First-principles data

Crystal  Space group  Functional  Result
Zr4VNi4P4  No. 87  r²SCAN  Fermi-level DOS projected onto Zr 4d orbitals (per eV per Zr atom) 0.75; Fermi-level DOS projected onto V 3d orbitals (per eV per V atom) 1.14; Fermi-level DOS projected onto Ni 3d orbitals (per eV per Ni atom) 0.81; Fermi-level DOS projected onto P 3p orbitals (per eV per P atom) 0.16
MgZrFe4  No. 216  r2SCAN+SOC  orbital moment per Zr atom (M ∥ a) -0.020 μB; orbital moment per Fe atom (M ∥ a) 0.044 μB
TaVRh  No. 38  r²SCAN  ε″ (interband, 3 eV) 22; ε″ (interband, 5 eV) 13
KBiS2  R-3m  r2SCAN shifted to the HSE06 gap+SOC  long-wavelength limit of the optical refractive index n∞ 2.86; ε∞ 8.16; index of refraction at 589 nm 3.57; long-wavelength birefringence 0.309; optical birefringence at 589 nm 0.706; direct optical absorption onset E_onset at 1 μm⁻¹ 1.94 eV